Compound; Symmetry; Functional; Volume [Å³ per atom]
Os9Al7; Pm-3m; r2SCAN; 14